DFT results

At the DFT-PBEsol level, NbWSSe3 (space group P3m1) shows an electronic density of states near the Fermi level (within about 0.2 eV) of 0.514 states/eV per atom.
At the SCAN level, InGa2AlSb2As2 (space group Cm) (-2% uniaxial strain along [001]) shows a calculated electronic band gap of 0.31 eV.
At the DFT-PBEsol level, MoRuV6 (space group #123) shows a volume of 13.2 Å³ per atom.
According to PET-OMat-S (machine-learned potential), InGa3P3Sb (space group P3m1) has a Hill shear modulus of 32.91 GPa, a modulus of elasticity (Hill average) of 83.12 GPa, a stiffness matrix element C11 of 103.9 GPa, a stiffness matrix element C12 of 39.23 GPa, a stiffness matrix element C13 of 26.70 GPa and a stiffness matrix element C33 of 133.6 GPa.
According to MS2, ZnAuTi4C2 (space group #187) has a volume of 13.6 Å³ per atom.
At the vdW-DF3-opt2 level, AuNaLi2O (space group #123) (remark: doubtful) shows a min. optical phonon freq. at Γ (imag. as negative) of 57.54 cm⁻¹.
According to WC, MoCs2F5 (space group #123) (remark: not the ground state) has a net magnetization of 0.38 μB per atom.
At the SCAN+rVV10 level, Ag2SiSn (space group #123) shows a calculated electronic band gap of 0.00 eV.
At the DFT (r2SCAN) level, La2Sc2Sn2N (space group I4/mmm) shows a crystal density of 5.962 g/cm3, an average nearest-neighbor distance ⟨d_NN⟩ of 2.637 Å, an a-axis length of 4.558 Å, a cell length c of 16.60 Å and a ⟨d⟩ from the Sn site to its 9 NNs of 3.225 Å.
At the hybrid DFT (HSE06) level, Ni5Li (space group P4/mmm) shows a min. optical phonon freq. at Γ (imag. as negative) of 82.03 cm⁻¹.
According to DFT (r2SCAN), L12 Co3Ti (-0.75% biaxial strain in the (001) plane) (remark: doubtful; without LO-TO splitting) has an ω_max(Γ) of 306 cm⁻¹.
At the PET-MAD-S 1.6+D3(BJ) (machine-learned potential) level, InAgMg2Te4 (space group #121) shows an E_form of -0.70 eV atom⁻¹.
At the rev-vdW-DF2 level, Sn2Ge2Se3Te (space group #6) shows a volume of 28.3 Å³ per atom.
According to hybrid DFT (HSE06), Zn3AuPd2 (space group #123) (at 5 GPa) has a volume of 14.3 Å³ per atom.
According to DFT (r2SCAN), CrNb5 (space group #65) (at 5 GPa) has a volume of 16.5 Å³ per atom.
At the DFT-PBEsol level, Pt2Mo3Nb3 (space group #155) shows a calculated electronic band gap of 0.00 eV.